DFT results

When a neutral Sc vacancy (next to 2 P, 1 S and 3 Sb) in Sc4Sb2PS (P2/m) (32-atom cell, from the pure elements) is calculated with PET-OMAD-S (machine-learned potential), the formation energy E_f is 3.34 eV. When VFe2C (Pna21) is calculated with PBEsol+DMFT, the theoretical bandgap is 0.00 eV.